PbFeCO2 (P4/mmm) by rev-vdW-DF2 -> magnetization M 0.31 μ_B/atom
Ba2NiAs2O8 (C2/m) by DFT-r2SCAN -> magnetization M 0.15 μ_B/atom
CoZnTe2 (R3m), +1.5% [1-100] uniaxial strain by DFT-PBE -> magnetization M 0.48 μ_B/atom
L10 NiPt, antiferromagnetic order between adjacent (100) planes by DFT-PBE -> magnetization M 0.00 μ_B/atom [experiment: NiPt (disordered, Fm-3m): saturation moment per atom = 0.25 μB (disordered, vibrating sample magnetometer)]